Calculated properties

With DFT-PBEsol, we obtain for PdNiSb4 in P4/mmm a mean atomic volume of 22.2 Å3/atom.

Calculations on Mn2FeAl3 in P4/mmm with DFT-PBEsol yield a mean atomic volume of 12.2 Å3/atom.

Calculations on Cd₃Zn₂Se₂Te₃ in #44 with Stillinger-Weber (force field) yield a minimum optical phonon frequency ω_min at the Γ point (imaginary modes negative) of 42.36 cm⁻¹.

With DFT (r2SCAN), we obtain for Cs₂Li₂RhO₄ in #71 (biaxially strained by +3% in the (001) plane, cell otherwise fixed) a maximum local spin moment of 0.586 μB, a strain energy E_s of 12.16 meV/atom and an average in-plane normal stress (+ tensile, − compressive) of 4.094 GPa.